crystal  symmetry  case  method  remark  result
gas-phase reaction Sn(dmamp)2 + NH3 → Sn(NH2)(dmamp) + Hdmamp  -  dmamp: 1-dimethylamino-2-methyl-2-propoxo  ωB97M-V//PBE0-D3(BJ)  not checked against measurements; the saddle lies below the separated products; the barrier from the reactants' complex may be much higher  Δ‡H (one step, 298 K, from separated reactants) 58.0 kJ/mol; GTS − ΣG(separated reactants) at 298 K and 1 bar, one step 103 kJ/mol; GTS − ΣG(separated reactants) at 500 K and 1 bar, one step 134 kJ/mol; GTS − ΣG(separated reactants) at 700 K and 1 bar, one step 165 kJ/mol
Mg1 O1  -  interstitial H (Hᵢ), q = -1  GGA-PBEsol  -  direction-independent on-site spring constant k of hydrogen 10.0 eV/Å²
wurtzite BeO  -  H-H pair (Hᵢ–Hᵢ), ground-state structure at each charge state q  r²SCAN  the pair may not be bound; not checked against measurements  (0/2-) thermodynamic transition level above the valence band edge 6.12 eV; pressure coefficient of ε(0/-2) − EV 22 meV/GPa; shift per unit pressure of the (0/-2) trap depth measured from the conduction band edge, EC − ET 28 meV/GPa
Ta(HBr)(NH₂)Br* → Ta(NH₂)Br* + HBr* on the N-terminated ε-TaN(101̄1) surface  -  -  r2SCAN+rVV10//rev-vdW-DF2  this method puts whole depositions too far uphill  energy change of the surface reaction, each species adsorbed on its own -0.45 eV
polar orthorhombic (Pca21) Hf0.5Zr0.5O2 with Be on 3.12% of the cation sites and compensating vacancies on 1.56% of the O sites  -  (111) film at -2% biaxial strain, one quasi-random Zr16Hf15BeO63 cell  r2SCAN+rVV10  -  ECN(Be) 3.7; mean interatomic distance from Be to its bonded neighbors 1.691 Å; ECN(Hf) 6.7; mean interatomic distance from Hf to its bonded neighbors 2.114 Å; ECN(Zr) 6.7; mean interatomic distance from Zr to its bonded neighbors 2.133 Å
α-cristobalite SiO2(101) with 4.9 single silanols per nm²  -  etch step (*NH)2(*O)SiF + H2O(g) → (*NH)(*O)SiF(OH) + *NH2 (H2O breaking the Si-N back bond; NH in place of two of the site's O neighbours), 1.63 nm² cell  rev-vdW-DF2//r2SCAN+rVV10  not checked against measurements  ΔE_ads before reaction (negative if bound) -0.62 eV; reaction energy from the separated reactants to the product 0.05 eV
pseudomorphic Fe on fcc Co(110)  -  1 monolayer  r2SCAN+rVV10  -  work function (WF) 3.85 eV; d_min(first layer–Co_sub) 2.41 Å; Bader atomic charge averaged over the first layer 0.20 e; magnitude of the Hirshfeld spin population N↑ − N↓ per atom in the top layer 3.21 μ_B; surface-layer d-band centre with respect to the Fermi level -1.69 eV
gaseous SeHBr  -  -  PBE0-D3(BJ)  -  distance from the central Se to the ligand H atom 1.469 Å; distance from the central Se to the ligand Br atom 2.310 Å; IAO net atomic charge on the central selenium atom 0.04 e; net Bader charge on the Se center 0.28 e
graphene-supported single W adatom  -  -  rev-vdW-DF2  the same calculation in r2SCAN+rVV10 missed its lab check on barriers; functionals disagree on its spin  ΔE_hop, easy direction 0.026 eV
a-InGaZnO (In:Ga:Zn = 5:1:6)  -  O atom (bonded to 1 In and 3 Zn at 1.95 to 2.30 Å), quenched sample no. 4, free of defects  r²SCAN  such values missed their lab check; a learned potential made the glass  ¹⁷O quadrupolar coupling constant C_Q -1.14 MHz; electric-field-gradient (EFG) asymmetry η 0.88
hydrogen-passivated Si(100)-2×1 surface with a single H on every dimer atom  -  Ti atom (in C6H18N3Ti; bonded to 3 N, and to Si of the surface) of the adsorbed product of the step Si-H* + Ti(NMe2)4 → Si-Ti(NMe2)3* + HNMe2, adsorbed at an areal density of 0.85/nm²  r2SCAN ΔSCF on r2SCAN+rVV10 geometries  its lab check passed, but had no case like this; its calibration, in a metal, may not carry over; the product may have lower forms; less sure for a transition metal in a compound  Ti 2p3/2 XPS peak position on a binding-energy scale zeroed at the adsorbate-free surface's vacuum level and calibrated with one measured line 460.28 eV
hexagonal MoSi₂  -  interstitial As (Asᵢ)  r²SCAN  -  shortest As–Si bond length, q = -1 2.10 Å
the reaction Mo(CH2CHCH2)4(g) + 12 O2(g) → Mo(s) + 12 CO2(g) + 10 H2(g)  -  -  RPBE//rev-vdW-DF2  this method missed its lab check, putting depositions too far uphill  ΔE_elec of reaction -47.94 eV; reaction free energy at 200 °C with each gas at 1 bar -54.51 eV; reaction free energy at 300 °C with each gas at 1 bar -55.57 eV; reaction free energy at 400 °C with each gas at 1 bar -56.66 eV
excess Ga atom dissolved in fluorosilicate glass (SiOF) at 7% F  -  in the 0 charge state, mean over the most stable site of each cell  DD-PBE0 on r2SCAN geometries  not checked against measurements; the glass is a bond-switching model  formation energy with μ_Ga set to the energy of an isolated Ga atom 0.01 eV
wurtzite ZnO with Mg on 66.7% of the cation sites  -  stress-free, one quasi-random Mg32Zn16O48 cell  HSE  not checked against measurements  k_t² 17.5 %
zinc-blende SiGe  F-43m  interstitial H next to interstitial O, an ordered alloy, charge -1, Cs symmetry, local vibrational mode: the 2nd highest of 8, shared by the defect's O and H  r²SCAN  -  harmonic ¹⁶O → ¹⁸O isotope shift for the defect O atom -10.3 cm^-1; Δω_harm (²⁸Si→³⁰Si, one Si at 1.60 Å from defect H) -1.6 cm^-1
amorphous InGaZnO₄ with one O atom replaced by F  -  fourfold oxygen site, bonds of 1.86 and 1.90 Å to Ga, 2.06 Å to Zn and 2.29 Å to In before defect formation  HSE06 (relaxed in HSE06)  a learned potential made the glass; not checked against measurements; one site in one model  incorporation energy of ½F₂ into the O vacancy (initial charge 0, final charge +1, Fermi energy at the CBM, negative if exothermic) -4.44 eV; incorporation energy of ½F₂ into the O vacancy (initial charge +2, final charge +1, Fermi energy at the CBM, negative if exothermic) -4.12 eV
tetragonal Si3 W5  I4/mcm  Cl incorporated on the Si sublattice (ClSi), Si(8h)  GGA-PBEsol  not checked against measurements  defect formation energy relative to the lowest-energy Cl site at the W-rich limit where a native defect becomes spontaneous 0.00 eV; defect formation energy relative to the lowest-energy Cl site at the Si-rich limit where a native defect becomes spontaneous 1.81 eV; formation energy relative to the most stable Cl site, at the midpoint of the chemical potential range 0.77 eV
gas-phase dipolar dissociation e⁻ + GaBr → Ga⁺ + Br⁻ + e⁻  -  -  CCSD(T)//ωB97X-D3(BJ)  not checked against measurements  thermochemical reaction threshold ΔE(0 K) 6.83 eV
gas-phase dissociation GePhCl3⁻ → GePhCl2⁻ + Cl  -  -  ωB97M-V//ωB97X-D3(BJ)  not checked against measurements  0 K dissociation energy 2.24 eV
gas-phase dissociation SnCl(OEt)⁻ → Sn(OEt)⁻ + Cl  -  -  ωB97M-V//ωB97X-D3(BJ)  not checked against measurements  0 K dissociation energy 4.35 eV
elementary step CHCCHCCHCHO* + O* → CHCCHCCHCO* + OH* on Ru(0001)  -  -  harmonic transition-state theory on r2SCAN+rVV10//rev-vdW-DF2  the same calculation in rev-vdW-DF2 missed its lab check on barriers  log10 of the forward rate constant in site⁻¹ s⁻¹ at 200 °C and unit coverages -4.1; log10 of the forward rate constant in site⁻¹ s⁻¹ at 300 °C and unit coverages -1.0; log10 of the forward rate constant in site⁻¹ s⁻¹ at 400 °C and unit coverages 1.1; log₁₀(k_−1/s⁻¹), reverse step, per site with θ = 1 for each reacting adsorbate, T = 300 °C 1.6
a free-standing (100) film of 4 cation layers cut from tetragonal (P42/nmc) Hf0.5Zr0.5O2  -  indexed on a 3.6 × 3.6 × 5.2 Å cell, Hf and Zr in alternate planes, bare  PBEsol on r2SCAN+rVV10 geometries  not checked against measurements; the film left that phase as it relaxed, and what it became depends on the search  surface excess energy per unit area relative to the parent crystal, averaged over both sides 1.121 J m-2; energy with respect to the bulk monoclinic (P21/c) phase 755.4 meV per cation; magnitude of the vacuum-level step across the film 0.00 eV
AlN (wurtzite), Zn content 16.7% and Zr content 16.7% of cation sites  -  0 GPa, one Al₃₂Zn₈Zr₈N₄₈ quasirandom supercell, lowest of the unconstrained ferroelectric switching paths found, 48 formula units  HSE06 on r2SCAN+rVV10 geometries  not checked against measurements  ΔEsw (switching barrier) 68.8 meV per formula unit